According to r2SCAN, Ba2CN2Cl2 in C2/m, #12 has a max. Γ phonon freq. (computed cell) of 2013 cm⁻¹.

According to PBEsol, Cs2Sr2PBi in P4mm, #99 has a max. Γ phonon freq. (computed cell) of 188.3 cm⁻¹.

At the r2SCAN+D3(BJ) level, Au4TeSe in P4mm, #99 shows a max. Γ phonon freq. (computed cell) of 212.9 cm⁻¹.

At the PBEsol+D3(BJ) level, BaSe3 in Aea2 shows a max. Γ phonon freq. (computed cell) of 235.7 cm⁻¹.

At the PBEsol level, CdZnTe2 in Cm, #8 shows a max. Γ phonon freq. (computed cell) of 179.4 cm⁻¹.

According to r2SCAN, KRb3Tl2I6 in C2, #5 has a max. Γ phonon freq. (computed cell) of 103.7 cm⁻¹ and a mixing energy relative to K2TlI3 and Rb2TlI3 in the Immm structure of 0.814 meV atom⁻¹.

At the HSE06 level, MnSe (manganese selenide) in I-4m2, #119 shows a max. Γ phonon freq. (computed cell) of 210.7 cm⁻¹ and a largest single-site spin moment (m_max) of 4.527 Bohr magnetons.

At the PBEsol level, Ir2AsPO8 in Imm2 (remark: doubtful) shows a max. Γ phonon freq. (computed cell) of 818.0 cm⁻¹.

According to LDA, Ga3AlAsSb2P in Pm, #6 has a max. Γ phonon freq. (computed cell) of 411.4 cm⁻¹ and a mixing energy relative to Ga3AlAsSb3 and Ga3AlAsP3 in the Pmm2 structure of 16.39 meV atom⁻¹.

According to PBEsol, spinel hafnium(IV) nitride has a max. Γ phonon freq. (computed cell) of 805.3 cm⁻¹.

At the PET-MAD-S 1.6 (machine-learned potential) level, TiTeH2 in Cm, #8 shows a max. Γ phonon freq. (computed cell) of 1200 cm⁻¹.

According to HSE06, KLi2Bi in Pmmn, #59 has a max. Γ phonon freq. (computed cell) of 380.2 cm⁻¹.

According to PBEsol, CsInCl3 in R-3, #148 has a max. Γ phonon freq. (computed cell) of 243.9 cm⁻¹.

At the HSE06 level, VRhPtZn in I-4m2, #119 (remark: doubtful) shows a max. Γ phonon freq. (computed cell) of 270.4 cm⁻¹.

At the PBEsol level, Cs2Cu2TeSe in Pm shows a max. Γ phonon freq. (computed cell) of 319.0 cm⁻¹ and a mixing energy relative to CsCuSe and CsCuTe in the Cmcm structure of 4.153 meV atom⁻¹.

At the SevenNet-0 (machine-learned potential) level, AcCuF6 in C2/m, #12 (7.5 GPa) shows a max. Γ phonon freq. (computed cell) of 561.6 cm⁻¹.